| Formula | System | Theory | Remark | Result |
|---|---|---|---|---|
| clean surface of InGaZnO4 in the amorphous phase | surface O atom (bonded to Ga, and to Si of the adsorbate; 0.2 Å below the adsorbate-free surface's top heavy atom) beside reacted SiH3(NiPr2) (split into C6H16NSi (on Ga and O) and H (on Zn)), coverage 0.86 per nm² | r2SCAN ΔSCF on r2SCAN+rVV10 geometries | its lab check passed, but had no case like this; one small patch, and a learned potential made the glass; other products may be lower | O 1s binding energy (referenced to the vacuum level of the adsorbate-free surface, calibrated to one measured line) 537.20 eV; EB(O 1s) − EB(substrate O 1s) 1.16 eV; initial-state part of BE(O 1s) − BE(substrate O 1s) 0.21 eV; ΔBE_final(O 1s) vs. substrate peak 0.95 eV |
| hydroxylated α-Al2O3(0001), with 15.3 bridging OH per nm² | surface O atom (bonded to 2 Al, and to Si of the adsorbate; accepting an H bond from O; 0.2 Å above the adsorbate-free surface's top heavy atom) beside the adsorbed product of the step O-H* + SiMe2(NMe2)2 → O-SiMe2(NMe2)* + HNMe2, coverage 0.73 per nm² | HSE06 ΔSCF on r2SCAN+rVV10 geometries | its lab check passed, but had no case like this; the product may have lower forms | O 1s binding energy (referenced to the vacuum level of the adsorbate-free surface, calibrated to one measured line) 534.91 eV; EB(O 1s) − EB(substrate O 1s) 0.75 eV |
| clean NiSi(010) slab (Miller indices referred to the Pnma cell with b shortest) | O atom (bonded to C, and to Si of the surface; accepting an H bond from O) of intact adsorbed acetylacetone (enol), coverage 0.89 per nm² | RPBE ΔSCF on r2SCAN+rVV10 geometries | its lab check passed, but had no case like this; the thin slab distorts; the surface is metastable, as it has a lower form | O 1s core-electron binding energy (CEBE) from EF on a scale anchored to one measured line 532.31 eV |
| 0.25 ML O(fcc)/Ir(111)-(2×2) | surface O atom (bonded to Ir, and to S of the adsorbate; 0.8 Å above the adsorbate-free surface's top heavy atom) beside intact adsorbed SO2, coverage 0.98 per nm² | RPBE ΔSCF on r2SCAN+rVV10 geometries | a bond of the surface opens | O 1s core-electron binding energy (CEBE) from EF on a scale anchored to one measured line 530.46 eV |
| dried amorphous SiO2, with strained, exposed Si and 1.4 free OH per nm² | O atom (bonded to H and C; accepting an H bond from O, donating an H bond to O) of intact adsorbed acetylacetone (enol), coverage 0.69 per nm² | HSE06 ΔSCF on r2SCAN+rVV10 geometries | its lab check passed, but had no case like this; one small patch, and a learned potential made the glass; the surface is metastable, as it has a lower form; at best metastable, as a reacted form is lower | O 1s binding energy (referenced to the vacuum level of the adsorbate-free surface, calibrated to one measured line) 539.58 eV; EB(O 1s) − EB(substrate O 1s) 1.42 eV |
| bare monoclinic HfO2(001) | O atom (bonded to H and C, and to 2 Hf of the surface; donating an H bond to O) of intact adsorbed MeOH, coverage 0.95 per nm² | r2SCAN ΔSCF on r2SCAN+rVV10 geometries | its lab check passed, but had no case like this; the surface is metastable, as it has a lower form; at best metastable, as a reacted form is lower | O 1s binding energy (referenced to the vacuum level of the adsorbate-free surface, calibrated to one measured line) 539.39 eV; EB(O 1s) − EB(substrate O 1s) 3.35 eV; initial-state part of BE(O 1s) − BE(substrate O 1s) 2.16 eV; ΔBE_final(O 1s) vs. substrate peak 1.19 eV |
| p(2×1)-O/Mo(110) (0.5 ML, threefold hollow) | O atom (bonded to S) of intact adsorbed MeSO3H, coverage 0.89 per nm² | r2SCAN ΔSCF on r2SCAN+rVV10 geometries | its lab check passed, but had no case like this; at best metastable, as a reacted form is lower | O 1s core-electron binding energy (CEBE) from EF on a scale anchored to one measured line 532.23 eV |
| amorphous HfO2 film with TiN(001) top and bottom electrodes | mean line of the regular O atoms 3 to 5.5 Å from the metal in the amorphous HfO2 in a stack | LAK ΔSCF on r2SCAN geometries | one small model of the interface; the stack has a lower, rebuilt form; the oxide's binding energies are probably too high | BE(O 1s) from the Fermi level after calibration against a single measured line 531.43 eV |
| bare Ru(0001) | O atom (in O3Ru; bonded to Ru, and to 2 Ru of the surface) of the adsorbed product of the step RuO4 → RuO3* + O*, coverage 0.99 per nm² | PBEsol ΔSCF on r2SCAN+rVV10 geometries | its lab check passed, but had no case like this; the product may have lower forms | O 1s core-electron binding energy (CEBE) from EF on a scale anchored to one measured line 530.21 eV |
| clean (0001) surface of cobalt | O atom (bonded to H and C) of intact adsorbed HCOOH, coverage 1.19 per nm² | RPBE ΔSCF on r2SCAN+rVV10 geometries | - | O 1s core-electron binding energy (CEBE) from EF on a scale anchored to one measured line 533.29 eV |
| clean RuAl(110) | O atom (bonded to C and Si, and to Al of the surface; one of 2 alike) of intact adsorbed Si(OEt)4, coverage 1.00 per nm² | r2SCAN ΔSCF on r2SCAN+rVV10 geometries | its lab check passed, but had no case like this; at best metastable, as a reacted form is lower | O 1s core-electron binding energy (CEBE) from EF on a scale anchored to one measured line 531.49 eV |
| orthorhombic Hf0.5Zr0.5O2 between W(001) electrodes with 6.0 more O per nm² | O atom (bonded to 2 W at 2.10 to 2.23 Å and 2 Hf at 2.19 to 2.40 Å; 1.6 Å into the orthorhombic Hf0.5Zr0.5O2 from the electrode's outer plane that the polarization points away from) in a stack | PBEsol ΔSCF on r2SCAN geometries | atoms' shifts narrowly missed their lab check; one small model of the interface; the stack has a lower, rebuilt form; the oxide's binding energies are probably too high | BE(O 1s) from the Fermi level after calibration against a single measured line 530.43 eV |
| amorphous HfO2 on single-layer WSe2 | mean line of the regular O atoms inside the amorphous HfO2 in a stack | PBEsol ΔSCF on HSE06+D3(BJ) geometries | one small model of the interface | core-level O 1s binding energy (from the valence band maximum of monolayer WSe2, calibrated to one measured line) 530.18 eV |
| clean TiN(100) | O atom (bonded to S, and to Ti of the surface) of intact adsorbed MeSO3H, coverage 0.86 per nm² | RPBE ΔSCF on r2SCAN+rVV10 geometries | its lab check passed, but had no case like this; at best metastable, as a reacted form is lower | O 1s core-electron binding energy (CEBE) from EF on a scale anchored to one measured line 533.88 eV |
| silicon (100) surface (2×1) whose dimers each carry one hydrogen atom and one OH group, with all the groups on the same side of the row | surface O atom (bonded to Si, and to Mo of the adsorbate; level with the adsorbate-free surface's top heavy atom; one of 2 alike) beside the adsorbed product of the step O-H* + O-MoO2Cl* → (O)2MoO2* + HCl (earlier: MoO2Cl2 binds at O-H and loses Cl as HCl), coverage 0.85 per nm² | PBEsol ΔSCF on r2SCAN+rVV10 geometries | its lab check passed, but had no case like this; the product may have lower forms; less sure, as electrons probably drifted into a level that the hole pulls down | O 1s binding energy (referenced to the vacuum level of the adsorbate-free surface, calibrated to one measured line) 535.79 eV |
| amorphous HfO2 layer contacted on both sides by Ru(0001) | O atom (bonded to 2 Hf at 2.00 to 2.03 Å and 1 Ru at 2.32 Å; 2.4 Å into the amorphous HfO2 from the electrode's outer plane) in a stack | r2SCAN ΔSCF | atoms' shifts narrowly missed their lab check; one small model of the interface; the stack has a lower, rebuilt form; the oxide's binding energies are probably too high | BE(O 1s) from the Fermi level after calibration against a single measured line 530.14 eV |